crystal  symmetry  system  theory  remark  result
Sc2Au3Ag  P4mm  -  r2SCAN meta-GGA  without LO-TO splitting  top optical phonon 231 cm-1
HfCuSn  P4/nmm  -  GGA-PBEsol  -  bulk modulus 129 GPa
La2PdCuGe2  P-6m2  +0.8% uniaxial strain along [1-100]  r2SCAN meta-GGA  -  lattice constant a 4.335 Å; lattice constant c 8.435 Å; density 7.215 g/cm³; mean distance to the nearest neighbour 2.746 Å; shortest distance from La to its first shell of neighbours 3.253 Å; longest distance from La to its first shell of neighbours 3.286 Å
Sr2Ca2IBr7  Cm  -  DFT-LDA  doubtful: it includes the strain energy of another functional's geometry  energy of formation -2.31 eV/atom
YCo2SiAs  I4mm  -  GGA-PBEsol  -  lowest optical phonon at the zone centre (negative if imaginary) 161.4 cm⁻¹
Sc4Zn3CdSn4  Imm2  -  PET-MAD-S 1.6 (machine-learned potential)  -  energy of formation -0.43 eV/atom
HfV4  C2/m  on the lattice of HfNb4  rev-vdW-DF2  -  density of states within about 0.2 eV of the Fermi level 1.888 states/eV per atom
Ag2CuPS4  I-4  -  r2SCAN meta-GGA  -  lattice constant a 5.645 Å; lattice constant c 10.01 Å; density 4.568 g/cm³; mean distance to the nearest neighbour 2.222 Å
SrMg2TeO6  R-3  -  MACE-MPA-0+D3(BJ) (machine-learned potential)  -  shear modulus (Hill average) 71.61 GPa; Young's modulus (Hill average) 182.0 GPa; elastic constant C11 237.5 GPa; elastic constant C12 88.71 GPa; elastic constant C13 71.53 GPa; elastic constant C33 252.6 GPa
Ba2ZrPbO6  I4/m  -  HSE06 hybrid DFT  -  calculated smallest direct gap 3.746 eV
ordered Zr0.5Ti0.5C  P-3m1  on the lattice of ZrTiN2  r2SCAN meta-GGA  -  resistivity from phonons at 300 K (in the basal plane) 29.39 μΩ cm; resistivity from phonons at 300 K (along c) 20.35 μΩ cm; electron-phonon coupling constant λ 0.246; electrons' mean free path at 300 K 13.72 nm
BaRhAl6  P4/mmm  -  rSCAN  -  density of states within about 0.2 eV of the Fermi level 0.362 states/eV per atom